Task: estimate the optPBE-vdW result for a neutral Pt_{P} center in tetragonal BaPt2P (I4_1/amd) (32-atom supercell).
Answer: density of states within about 0.4 eV of the Fermi energy 0.343 states/eV per atom

Q: What does MACE-MPA-0 (machine-learned potential) give for a neutral Ta_{Ni} center in hexagonal TaNiGe (P-62m) (27-atom supercell, elemental reference states)?
A: The ΔEf is 0.76 eV.

Task: estimate the HSE06 result for the (110) facet of orthorhombic Ru2Co3 (Immm) (8.4 Å slab) (remark: doubtful: the cells may be in different spin or electronic states, so their differences needn't come from the stated change).
Answer: work function Φ 4.76 eV

Task: estimate the HSE06 result for the (001) surface of Co8Al (I4/mmm) (5.2 Å film) (remark: doubtful: the cells may be in different spin or electronic states, so their differences needn't come from the stated change).
Answer: work function Φ 4.25 eV